DFT (r2SCAN) run on MgPd4Pt [Cmmm] finished: ⟨q_Bader⟩(Mg) = 1.64 e, ⟨q_Bader⟩(Pd) = -0.22 e, ⟨q_Bader⟩(Pt) = -0.76 e